DFT results

* Mn₂YP₂ (space group I4/mmm, no. 139): r2SCAN absorption of a small sphere in water (400 to 700 nm) 16 μm²/μm³, absorption of a small sphere in water (700 to 1350 nm) 5.5 μm²/μm³
* GaCaSi (space group I4₁md, no. 109): r2SCAN absorption of a small sphere in water (400 to 700 nm) 13 μm²/μm³, absorption of a small sphere in water (700 to 1350 nm) 10 μm²/μm³